{"formula": "Hf₅Sb₃As", "sg": "P6₃/mcm", "case": "(11-22) surface", "xc": "r2SCAN meta-GGA", "work function [eV]": 3.9}
{"formula": "Rh₅Bi₈", "sg": "P-1", "case": "(110) surface", "xc": "r2SCAN meta-GGA", "work function [eV]": 4.1}
{"formula": "TiPt2Zn", "sg": "Pmmn", "case": "(010) surface", "xc": "r2SCAN meta-GGA", "work function [eV]": 4.6}
{"formula": "TaP", "sg": "P63/mmc", "case": "(10-12) surface", "xc": "r2SCAN meta-GGA", "work function [eV]": 4.2}
{"formula": "HfNi₃", "sg": "I4/mmm", "case": "(114) surface, no spin", "xc": "r2SCAN meta-GGA", "work function [eV]": 4.6}
{"formula": "PtTlPb", "sg": "P4/mbm", "case": "(210) surface", "xc": "r2SCAN+rVV10", "work function [eV]": 4.0}
{"formula": "RbAlSi", "sg": "P4/nmm", "case": "(001) surface", "xc": "r2SCAN meta-GGA", "work function [eV]": 1.3}
{"formula": "rhombohedral quicksilver", "case": "(11-20) surface", "observed": "Hg (solid, R-3m): work function 4.49 eV", "xc": "r2SCAN+rVV10", "work function [eV]": 4.4}
{"formula": "YPd₅Hg₂", "sg": "I4/mmm", "case": "(114) surface", "xc": "DFT-LDA", "work function [eV]": 4.7}
{"formula": "Pt₆Cu₂Be", "sg": "P-31m", "case": "(0001) surface", "xc": "r2SCAN meta-GGA", "work function [eV]": 5.4}
{"formula": "La₆AgSb₅", "sg": "Cmcm", "case": "(111) surface", "xc": "r2SCAN meta-GGA", "work function [eV]": 3.5}
{"formula": "Os3B4", "sg": "P63/mmc", "case": "(10-12) surface", "xc": "r2SCAN meta-GGA", "work function [eV]": 5.1}
{"formula": "dimolybdenum phosphide (Mo₂P)", "sg": "Pnma", "case": "(100) surface", "xc": "r2SCAN meta-GGA", "work function [eV]": 4.6}
{"formula": "Cu₂NS₄", "sg": "C2/m", "case": "(100) surface", "xc": "r2SCAN+rVV10", "work function [eV]": 4.2}
{"formula": "CsMo₂O₆", "sg": "Cmmm", "case": "(101) surface", "xc": "r2SCAN meta-GGA", "work function [eV]": 3.3}
{"formula": "Al₈Ge", "sg": "I4/mmm", "case": "(411) surface", "xc": "r2SCAN meta-GGA", "work function [eV]": 4.2}
{"formula": "Ra2Hf6N9", "sg": "P-1", "case": "(100) surface", "xc": "r2SCAN meta-GGA", "work function [eV]": 2.6}
{"formula": "columbium (Nb)", "case": "(001) surface", "observed": "work function 4.02 eV (bcc, single crystal, (001) face)", "xc": "r2SCAN meta-GGA", "work function [eV]": 3.5}
{"formula": "RhCuZn₂Sb₂", "sg": "I-42d", "case": "(102) surface", "xc": "r2SCAN+rVV10", "work function [eV]": 4.8}
{"formula": "MgRh₂Ga", "sg": "Fm-3m", "case": "(331) surface", "xc": "r2SCAN meta-GGA", "work function [eV]": 4.2}
{"formula": "NbV3C2", "sg": "Imma", "case": "(211) surface", "xc": "r2SCAN meta-GGA", "work function [eV]": 3.5}
{"formula": "KTa₂S₄", "sg": "Pmmn", "case": "(010) surface", "xc": "r2SCAN meta-GGA", "work function [eV]": 0.9}
{"formula": "Fe₈Ga", "sg": "R-3", "case": "(10-10) surface", "xc": "r2SCAN meta-GGA", "work function [eV]": 4.8}
{"formula": "nickel monoboride (NiB)", "sg": "P4₂/nmc", "case": "(110) surface, no spin", "xc": "r2SCAN meta-GGA", "work function [eV]": 5.3}
{"formula": "La4HfN5", "sg": "R-3m", "case": "(10-17) surface", "xc": "r2SCAN meta-GGA", "work function [eV]": 2.3}
{"formula": "HfFeSn", "sg": "F-43m", "case": "(210) surface", "xc": "r2SCAN meta-GGA", "work function [eV]": 4.0}
{"formula": "ScTi₆Ru₇", "sg": "R-3", "case": "(07-72) surface", "xc": "r2SCAN meta-GGA", "work function [eV]": 3.7}
{"formula": "NaCu₂Si₂", "sg": "I4/mmm", "case": "(101) surface", "xc": "r2SCAN meta-GGA", "work function [eV]": 3.2}
{"formula": "Hf₂ZnN", "sg": "Cmcm", "case": "(010) surface", "xc": "r2SCAN meta-GGA", "work function [eV]": 4.7}
{"formula": "Ca₂IrSi₃", "sg": "P6/mmm", "case": "(20-21) surface", "xc": "r2SCAN meta-GGA", "work function [eV]": 3.9}
{"formula": "K3Au2In5", "sg": "Ibam", "case": "(021) surface", "xc": "r2SCAN meta-GGA", "work function [eV]": 2.7}
{"formula": "LaCu3", "sg": "R-3m", "case": "(01-12) surface", "xc": "r2SCAN+rVV10", "work function [eV]": 3.2}